{"compound": "orthorhombic BaGdO2F", "space_group": "Imma", "system": "(140) surface", "method": "DFT-r2SCAN", "surface energy [J m⁻²]": 0.82}
{"compound": "orthorhombic Li12Mg5Zn4S15", "space_group": "Imm2", "system": "(013) surface", "method": "DFT-r2SCAN", "remark": "may be polar", "surface energy [J m⁻²]": 0.62}
{"compound": "K3NaRu2O8", "space_group": "C2/c", "system": "(100) surface", "method": "DFT-r2SCAN", "surface energy [J m⁻²]": 0.37}
{"compound": "orthorhombic Au2CuAl", "space_group": "Pmm2", "system": "(011) surface", "method": "DFT-PBEsol", "surface energy [J m⁻²]": 1.09}
{"compound": "monoclinic Na2In2SiSe6", "space_group": "Cc", "system": "(201) surface", "method": "r²SCAN+rVV10", "remark": "perhaps lowered by a distortion", "surface energy [J m⁻²]": 0.44}
{"compound": "rhombohedral (CO2)(TeF6)", "space_group": "R-3", "system": "(41-50) surface", "method": "r²SCAN+rVV10", "remark": "perhaps lowered by a distortion", "surface energy [J m⁻²]": 0.08}
{"compound": "MgWN2", "space_group": "P21/m", "system": "(10-1) surface", "method": "r²SCAN+rVV10", "surface energy [J m⁻²]": 1.53}
{"compound": "tetragonal Fe2GaB2", "space_group": "I41/amd", "system": "(001) surface", "method": "DFT-r2SCAN", "surface energy [J m⁻²]": 1.65}